formula  space group  method  ρ_calc [g/cm^3]  E_hull (compound itself excluded from the hull) [meV atom⁻¹]
Bi(IO₃)₂Cl  P3̄  vdW-DF3-opt2  5.18  107